formula  system  theory  remark  result
Si(OEt)4 adsorbed on bare α-quartz SiO2(0001), closed by siloxane bridges  molecular adsorption, coverage 0.70 nm⁻²  RPBE-D3//r2SCAN+rVV10  not checked against measurements  adsorption energy (negative if bound) -0.74 eV
bare Ru(0001)  (cyclopentadienyl)tris(dimethylamido)hafnium adsorbed on a full inhibitor layer of 3-hexyne (bound by hexyne → C6H9* + ½ H2; 3.2 per nm²), 1.57 nm² cell, gas at 10 Pa  transition-state theory on r2SCAN+rVV10  not checked against measurements; with estimated vibrations  log₁₀ of the equilibrium fractional surface coverage of the undissociated molecule at 250 °C, reactions excluded -7.8
amorphous InGaZnO4 surface bearing 6.9 OH groups per nm²  reaction [C4H9S]* + MoO2Cl2 → Cl* + [C4H9S]MoO2Cl at a full inhibitor layer of butanethiol (bound by BuSH + OH* → C4H9S* + H2O; 5.2 per nm²), less one molecule per cell,, in-plane cell area 1.16 nm², pressure of the gas 10 Pa  transition-state theory on HSE06-D3(BJ)//r2SCAN+rVV10  not checked against measurements; one patch of a glass that a learned potential made; the separated products may be too high; the slab has a lower form; with estimated vibrations  −kB d ln k_des/d(1/T) of the gaseous product at 400 °C 0.91 eV; log10 of the rate coefficient for desorption of the gaseous product in s⁻¹ at 400 °C 11.8
gaseous ZrH2Cl2⁺  doublet, rearranged, cation of: dichlorodihydridozirconium  ωB97X-D3(BJ)  -  Hirshfeld charge q(Zr) 0.94 e; least positive Hirshfeld partial charge among the hydrogen atoms 0.09 e; most positive Hirshfeld charge on a single H atom 0.10 e; Hirshfeld net atomic charge on each chlorine -0.06 e; net Hirshfeld spin population at the Zr site 0.89; Hirshfeld spin density on each hydrogen atom 0.04
amorphous In-Zn mixed oxide with a molar In-to-Zn ratio of 1:3  Zn atom (bonded to 4 O; 3.25 Å from the defect) at an O vacancy holding two H (charge 0; as two H on metals; the missing O was bonded to 2 In and 2 Zn; nearest metals Zn at 1.9 Å, Zn at 2.3 Å, In at 2.4 Å, In at 2.6 Å and Zn at 2.7 Å)  HSE06 on r2SCAN geometries  such values missed their lab check; a learned potential made the glass; includes a lasting rearrangement of the glass  ⁶⁷Zn C_Q -16.2 MHz
bare TiN(100) vs. amorphous SiO2 (4.1 OH nm⁻²)  initial uptake of MoO2Br2 after the inhibitor aniline (100 Pa; a full layer wherever it stays), precursor partial pressure 10 Pa  transition-state theory on optB88-vdW//r2SCAN+rVV10 (no better than guessing on published processes)  r2SCAN+rVV10 missed its lab check on sticking probabilities; first steps on ideal surfaces, not a film's selectivity; one patch of a glass that a learned potential made; the limits are for a further step that takes 1 s or no time; the slab has a lower form; this approach missed its lab check on selectivity; uptake on TiN(100) is rough  lower limit of log10(uptake rate on TiN(100) / uptake rate on SiO2) at 250 °C -7.8; lower limit of log10(uptake rate on TiN(100) / uptake rate on SiO2) at 400 °C -6.0; lower limit of log10(uptake rate on TiN(100) / uptake rate on SiO2) at 550 °C -4.9; upper bound of the log10 uptake-rate ratio of TiN(100) to SiO2 at 250 °C -4.9; upper bound of the log10 uptake-rate ratio of TiN(100) to SiO2 at 400 °C -3.8; upper bound of the log10 uptake-rate ratio of TiN(100) to SiO2 at 550 °C -3.1
the reaction Co(tmeda)* → Co* + tmeda* on Al/Co-terminated CoAl(110)  tmeda: tetramethylethylenediamine  harmonic transition-state theory on rev-vdW-DF2  this method missed its lab check on barriers; the program warned about an electronic state; no saddle was found on the path  decadic logarithm of the forward rate coefficient in s⁻¹ at 200 °C -1.7; decadic logarithm of the forward rate coefficient in s⁻¹ at 300 °C 1.0; decadic logarithm of the forward rate coefficient in s⁻¹ at 400 °C 2.9; common logarithm of the rate constant of the back reaction in s⁻¹ per site, at 300 °C and unit coverages 8.6
wurtzite Al0.67Sc0.33N with La on 16.7% of the cation sites  (0001) film at -1% biaxial strain, one quasi-random Al24Sc16La8N48 cell, lowest unconstrained path found for polarization reversal in 48 formula units  HSE06 on r2SCAN+rVV10 geometries  -  theoretical Eg (at the transition state) 3.4 eV